DFT (r2SCAN) gives Al3Ni2Co3Ti2 (#99) a net magnetic moment of 0.3 μB/atom.

EV93 predicts that CH4N2Se (#26) ([100]–[001] shear strain: +1.8%) has a computed band gap of 3.1 eV.

rVV10 gives Pt2TiS2Se4 (#156) a volume of 21 Å³/atom.

DFT (PBEsol) predicts that Sn2Ir (#225) has an elastic constant C44 of 33.87 GPa, a Poisson's ratio (Hill average) of 0.370, a longitudinal speed of sound in a polycrystal of 3.985 km/s, a transverse speed of sound in a polycrystal of 1.808 km/s and an elastic Debye temperature of 219.0 K.

LAK gives Pb5SSe3Te (#107) a mean electron effective mass of 0.37 m_e.

B3PW91 gives MgCd4STe4 (I-4m2) (on the lattice of MgHg4STe4) a computed smallest direct gap of 2.103 eV.

DFT (PBEsol) predicts that Ni2Au7 (#162) ([1-100] axis strained uniaxially by -1.5%) has a computed band gap of 0.0 eV.

DFT (r2SCAN) predicts that Bi2CdK2Rb2 (#166) has a volume of 49 Å³/atom.

LDA (VWN) predicts that D019 InNi3 has a density of states within about 0.2 eV of the Fermi level of 1.403 states/eV per atom and a largest spin moment on one atom of 0.000 μB.

DFT (PBEsol) gives Hf2Mn2CSi2 (#139) a lowest optical phonon at the zone centre (negative if imaginary) of 99.26 cm⁻¹.

OFR2 gives Ga2Co4TaMg (#123) ([110] axis strained uniaxially by +0.75%) a density of states within about 0.2 eV of the Fermi level of 0.503 states/eV per atom, a spin polarisation near the Fermi level of 64.40 % and a largest spin moment on one atom of 0.420 μB.

EAM (force field) gives CuNi4Mo (#97) a lowest optical phonon at the zone centre (negative if imaginary) of -74.18 cm⁻¹.

DFT (PBEsol) gives SnCd2La5 (#140) a density of states within about 0.4 eV of the Fermi level of 1.256 states/eV per atom.

DFT (r2SCAN) gives UO2H2 (R-3m) a mean electron effective mass of 3.03 m_e.

BEEF-vdW predicts that CuFe3O (#221) has a volume of 11 Å³/atom.

PBE0 gives RbCaClBr2 (Cmcm) a computed band gap of 6.8 eV.

r2SCAN+rVV10 predicts that PbCs2Te2 (#72) has a computed band gap of 1.9 eV.

mBEEF predicts that NbFeBiSrO6 (#146) (-2.25% equibiaxial strain in (0001)) has a net magnetic moment of 0.4 μB/atom.

hybrid DFT (HSE06) predicts that Co4NbHf5 (#123) has a density of states within about 0.2 eV of the Fermi level of 0.390 states/eV per atom, a spin polarisation near the Fermi level of 28.01 % and a largest spin moment on one atom of 1.692 μB.

hybrid DFT (HSE06) gives GaVO4 (Cmcm) (-0.75% uniaxial strain along [100]) a computed band gap of 4.9 eV.

DFT (PBEsol) gives CoMoNb (#8) (at p = 5 GPa) a density of states within about 0.4 eV of the Fermi level of 1.012 states/eV per atom.

hybrid DFT (HSE06) gives In3GeBi (#11) (cell parameters taken from In3SnBi) (remark: doubtful) a density of states within about 0.2 eV of the Fermi level of 0.252 states/eV per atom.

As measured, Ta2O5 (phase not stated) has a density of 8.311 g/cm³. DFT (r2SCAN) gives ditantalum pentoxide (#55) a lattice constant a of 5.635 Å, a lattice constant b of 12.04 Å, a lattice constant c of 3.569 Å, a density of 6.059 g/cm³, a mean distance to the nearest neighbour of 1.863 Å and a shortest distance from O to its first shell of neighbours of 1.818 Å.

DFT (PBEsol) predicts that Al3Co6MoHf2 (#123) (+1.2% equibiaxial strain in (001)) has a net magnetic moment of 0.4 μB/atom.

DFT (r2SCAN) gives Al6In2Sb5As3 (#156) (-1.5% equibiaxial strain in (0001)) an onset of strong absorption (10 per μm) of 2.540 eV, a reflectance at 589 nm of 33.48 %, a refractive index at 589 nm of 3.736, an extinction coefficient at 589 nm of 0.188, a refractive index at 193 nm of 1.088 and an extinction coefficient at 193 nm of 2.410.

DFT (PBEsol) gives CuCsBr2 (#129) (remark: doubtful: the result may have an error that comes from the set-up or the analysis) a mean electron effective mass of 0.31 m_e.

When PbF2 (cubic, Fm-3m) is measured, the band gap is 5.0 eV. WC predicts that alpha-plumbous fluoride (#62) has a computed smallest direct gap of 4.394 eV.

hybrid DFT (HSE06) gives NaKCsAs (#164) a computed band gap of 0.9 eV.

PET-MAD-S 1.6+D3(BJ) (machine-learned potential) predicts that Ga4Bi4Se8TeS3 (#6) has a formation energy of -0.5 eV/atom.

hybrid DFT (HSE06) gives FeIr3 (#63) ((001) in-plane biaxial strain of +2%, no out-of-plane cell relaxation) a density of states within about 0.4 eV of the Fermi level of 0.515 states/eV per atom and a largest spin moment on one atom of 3.632 μB.

PET-OMat-S (machine-learned potential) predicts that Mg2Cd2S2SeTe (Amm2) (remark: without LO-TO splitting) has a highest zone-center phonon frequency of 330 cm-1.

sX-LDA gives CsKRbP (#186) (remark: doubtful: the gap is so narrow that the bands may be crossed or inverted) a computed band gap of 0.0 eV.